Computed values

* ordered Si₀.₅Ge₀.₂₅Sn₀.₂₅ (Pmm2), neutral Ge self-interstitial (Geᵢ), periodic cell with 32 atoms: LDA calculated gap between filled and empty levels 0.000 eV
* cubic dimagnesium germanide, substitutional Sn on the Ge site (Sn_Ge), 1 in every 8 substituted: LDA calculated gap between filled and empty levels 0.000 eV, calculated widest gap near the Fermi level 0.266 eV [experimental value: undoped Mg2Ge (cubic, Fm-3m): band gap = 0.55 eV]